DFT results

Hf2N [P42/mnm] | PBEsol | DOS within ~0.2 eV of EF: 0.419 states/eV per atom
spinel zirconium(IV) nitride | PET-OMAD-S (machine-learned potential) | ΔEf: -1.7 eV atom⁻¹
trigonal ordered Ge0.25Si0.75C [P3m1] | PET-OMat-S+D3(BJ) (machine-learned potential) | V/N: 11 Å³/atom
alpha-cesium lead bromide, under an applied pressure of 2 GPa | PBE | theoretical direct band gap: 1.434 eV